| Crystal | Space group | Theory | Remark | Enthalpy of formation [eV atom⁻¹] | measured |
|---|---|---|---|---|---|
| ordered AlP0.5As0.5 | No. 8 | DFT (PBEsol) | - | -0.5 | - |
| MnO2 | No. 227 | DFT (PBE) | - | -1.6 | MnO2 (pyrolusite, P42/mnm): formation enthalpy -124.2 kcal/mol (298 K) |
| TiTaCu2 | No. 225 | MACE-MPA-0 (machine-learned potential) | - | 0.1 | - |
| W2TiVO8 | Cm | DFT (r2SCAN) | - | -2.4 | - |
| ordered Ta0.25Nb0.75O2 | No. 10 | SCAN | doubtful: it includes the strain energy of another functional's geometry | -2.8 | - |
| TaSiC2 | R3m | DFT (PBE) | - | 0.1 | - |
| Gd2S2Se | Pnma | PBE+U | - | -2.3 | - |
| YSc3InN5 | No. 65 | DFT (PBEsol) | - | -1.5 | - |